| Crystal | Space group | Case | Functional | Density of states within about 0.4 eV of the Fermi level [states/eV per atom] |
|---|---|---|---|---|
| Ti2RhNiSb2 | R3m | Ga substituting for Sb (next to 3 Ni, 1 Rh and 6 Ti), 1 in 8 | vdW-DF-cx | 0.772 |